Computed values

Formula; Symmetry; System; Method; Remark; Axial component of the ⁴⁷Ti hyperfine tensor, (A∥ − a_iso)/2 [MHz]
4H-SiC; P63mc, No. 186; (Cl(C) + Ti(Si)) complex, 4H polytype, charge 0, spin 1/2, on the quasi-cubic site of C and the quasi-cubic site of Si, about Cs symmetry, nucleus: Ti with 4 C at 1.96 to 2.39 Å, 1 Cl at 2.41 Å and 1 Si at 2.64 Å, part of the defect and with the most spin; PBEsol on HSE06 geometries; "transition-metal guests' couplings missed their lab check; the ground state is unsure; the orbital term is left out, and may be large"; 8.94
hafnon (HfSiO4); -; Ti(Hf) center, charge -1, spin 1/2, about D2d symmetry, nucleus: Ti with 8 O at 2.12 to 2.27 Å, part of the defect and with the most spin; r2SCAN on HSE06 geometries; "transition-metal guests' couplings missed their lab check; the orbital term is left out, and may be large; in a test radical the isotropic part was over 25% off the all-electron value"; 17.6